Calculated properties

formula	space group	case	method	remark	result
cleavage of the boron–nitrogen bond of B(NH₂)(OH)-NHB(NH₂)₂, a cluster model of BN, by water in aqueous solution	-	3 further explicit waters, in pure water, associative path	PBE0-D3(BJ)/SMD//B3LYP-D4	this method missed its lab check; the change with temperature is unreliable	lg(k/s⁻¹) per bond from Eyring theory in pure H2O at 80 °C 0.6; lg(k/s⁻¹) per bond from Eyring theory in pure H2O at 160 °C 1.0
a-HfO₂ with F coverage of 6.7 nm⁻²	-	surface F atom (bonded to Hf; accepting an H bond from O; 1.5 Å below the adsorbate-free surface's top heavy atom) beside intact adsorbed acetic acid, coverage 0.84 per nm²	r2SCAN+rVV10	one small patch, and a learned potential made the glass; the surface is metastable, as it has a lower form; at best metastable, as a reacted form is lower; a bond of the surface opens	F-Hf bond distance 1.99 Å; d(H···A) of the H-bond accepted from O 1.56 Å
InGaZnO4	P2/m	W on In's site next to Zn on Ga's site, Ga and Zn ordered in rows, charge +1, spin 1/2, on the In site with 6 O at a mean 2.19 Å, about C1 symmetry, nucleus: Ga with 5 O at 1.86 to 2.12 Å, 3.64 Å from the atom with the most spin	DD-PBE0 on HSE06 geometries	-	C_Q(⁶⁹Ga) 18.7 MHz; ∫(ρ↑ − ρ↓) dV over the atom's Voronoi cell 0.003 electrons
MgO	Fm-3m	B on Mg's site next to Ti on Mg's site, charge 0, spin 3/2, about C1 symmetry, nucleus: Ti with 6 O at 2.08 to 2.26 Å, part of the defect and with the most spin	r2SCAN on HSE06 geometries	transition-metal guests' couplings missed their lab check; a state with opposed spins is lower; the ground state is unsure; the orbital term is left out, and may be large; in a test radical the isotropic part was over 25% off the all-electron value	A_dip(⁴⁷Ti) (A∥ = A_iso + 2A_dip) -4.80 MHz
low-cristobalite SiO₂(101) (single-silanol coverage: 4.9 nm⁻²)	-	band of the N-N stretch of NH2 bonded to N and Ru (mixed with the wag of NH2 bonded to N and Ru; one mode per cell) at the reacting site after the step O-Ru(EtCp)* + N2H4 → O-Ru(NHNH2)* + EtCpH (earlier: Ru(EtCp)(dmpd) binds at O-H and loses dmpd as Hdmpd; dmpd = 2,4-dimethylpentadienyl), 1.6 nm² cell	r2SCAN+rVV10	the product may have lower forms	avg. bond length (stretching bonds) 1.429 Å; bond-parallel Cartesian force constant k_∥ between the two bonded atoms 21.5 eV/Å²; contrib. of named motion to band 39 %
reaction of Nb(OH)₃Cl₂ with H₂O to form Nb(OH)₄Cl and HCl in the gas phase	-	-	PBE0-D3(BJ)//ωB97X-D3(BJ)	the same calculation in ωB97M-V missed its lab check on activation energies; DFT didn't confirm the whole path	singlet TS enthalpy at 298 K with respect to the isolated reactants (step 1 of 2) -7.0 kJ/mol
wurtzite AlN	P6₃mc	complex formed by a magnesium-on-aluminum substitution and an yttrium-on-aluminum substitution, charge 0, spin 1/2, about Cs symmetry, nucleus: N with 4 Al at 1.85 to 1.91 Å, 2.8 Å from the atom with the most spin, mean of 2 alike	DD-PBE0 on HSE06 geometries	-	¹⁴N Fermi contact hyperfine constant 2.35 MHz; dipolar hyperfine coupling T of ¹⁴N (A∥ = A_iso + 2T) 2.65 MHz; ¹⁴N quadrupole coupling constant e²qQ/h 0.12 MHz; ∫(ρ↑ − ρ↓) dV over the atom's Voronoi cell 0.045 electrons
Zn at the Σ7 (0001) twist GB in hcp Ru	-	substituting for Ru 3.2 Å from the boundary plane, one solute atom per 1.33 nm²	r²SCAN	this method missed its lab check	segregation energy from substitutional solution in bulk ruthenium (negative when the solute is bound) 0.07 eV
amorphous In-Zn oxide (In:Zn = 1:1)	-	In atom (with a share of the trapped electrons; neighbours O at 2.18, 2.21, 2.24 and 2.34 Å; nearest metal Zn at 2.72 Å; 3.32 Å from the defect) at interstitial H (charge -1; as a hydroxyl; nearest metals Zn at 2.5 Å, Zn at 2.6 Å, Zn at 2.7 Å, In at 2.9 Å and Zn at 3.2 Å)	r²SCAN	such values missed their lab check, which had only other elements; a learned potential made the glass; it may ionize in a larger cell; metals trap two of the electrons, and in HSE06 such forms are almost never as stable as charge +1	¹¹⁵In nuclear quadrupole coupling constant (C_Q) -141 MHz; η_Q 0.85
inward diffusion of N at the Si-terminated hexagonal MoSi2(10-11) surface	-	the most weakly bound atom of an adsorbed layer of 9.8 N atoms/nm² (7 per cell), with the others left on the surface, from its most stable site up to 2.15 Å deep to that 2.15 to 4.3 Å deep	BEEF-vdW + harmonic transition-state theory on rescaled rev-vdW-DF2 geometries and vibrations	not checked against measurements; the layer reconstructs the surface, and other reconstructions may be lower; a whole plane shifted sideways, so it may depend on the slab's size	base-10 logarithm of the rate constant in s⁻¹ at 200 °C -15.6; base-10 logarithm of the rate constant in s⁻¹ at 300 °C -10.6; base-10 logarithm of the rate constant in s⁻¹ at 400 °C -7.1
orthorhombic Bi₂O₉SrTa₂	Cmc2₁	platinum-on-tantalum substitution, with the pure elements as reservoirs	r2SCAN with HSE06 band edges	not checked against measurements	defect formation energy at mid-gap 9.51 eV; thermodynamically stable charge state at E_F = E_VBM + E_g/2 -1 e
the reactant complex of the gas-phase protolysis MoO2F2 + HN(CH3)2 → MoO2(N(CH3)2)F + HF	-	singlet	ωB97X-D3(BJ)	-	ΔS(298 K, 1 bar) relative to separated reactants -171.7 J/(mol K); net charge of the first reactant fragment from Hirshfeld population analysis -0.28 e
amorphous In-Ga-Zn oxide (In:Ga:Zn = 2:1:3)	-	O atom (bonded to 4 In; 2.91 Å from the defect) at interstitial H (charge +1; as a hydroxyl; nearest metals Zn at 2.4 Å, Zn at 2.4 Å, In at 2.5 Å, In at 2.6 Å and In at 2.7 Å)	r²SCAN	such values missed their lab check; a learned potential made the glass	C_Q(¹⁷O) -0.83 MHz; η_Q 0.73
amorphous In-Zn-O with In:Zn = 1:3	-	In atom (bonded to 5 O; 3.84 Å from the defect) at an O vacancy with one H 2.1 Å away (charge -1; as H on metal; the missing O was bonded to 2 In and 2 Zn; the metals nearest to the vacant site are Zn at 1.7 Å, In at 2.0 Å, Zn at 2.3 Å, In at 2.6 Å and Zn at 2.6 Å)	LAK on r2SCAN geometries	such values missed their lab check, which had only other elements; a learned potential made the glass; it may ionize in a larger cell; metals trap two of the electrons, and in HSE06 such forms are almost never as stable as charge +1	¹¹⁵In nuclear quadrupole coupling constant (C_Q) -128 MHz
aqueous [Cu(C6H5N3)2(H2O)]⁺	-	T-shaped, singlet, ligand bound by 2 ring N, protonated at ring N ×2; ligand, in any protonation state: benzotriazole	B3LYP-D4/C-PCM with no outer waters	-	oxygen–hydrogen bond length for the most positive hydrogen 0.970 Å; zero-point energy 632.3 kJ/mol; number of atoms directly bonded to the copper atom 3
aqueous-phase Hf–O bond breaking by H₃PO₄ in the Hf(OH)₃-OY(OH)₂(H₂O) cluster modelling doped or mixed-composition HfO₂	-	3 further explicit waters, etchant at 1 mol/L, a path on which the metal first binds the new group	PBE0-D3(BJ)/SMD//B3LYP-D4	this method missed its lab check; includes the metal's uptake of water; the metal may hold too few waters; forms with a further bridge, which can be much lower, were left out	reactant-complex free energy at 25 °C, referenced to the free reactants -141.5 kJ/mol; G_rel of the 1st TS (forming Hf–O bond, 25 °C, zero at separated reactants) -113.6 kJ/mol; G_rel of the 1st intermediate (intact bond, new metal-bound group other than H2O, T = 25 °C, referenced to separated reactants) -165.5 kJ/mol; G_rel of intermediate 2 after coordination of a new non-water ligand to the metal and before bond cleavage (25 °C, reference: separated reactants) -145.2 kJ/mol; G(TS3, Hf-O breaking) − ΣG(isolated reactants) at 25 °C -129.7 kJ/mol; G(product complex) − G(separated reactants) at 25 °C -144.6 kJ/mol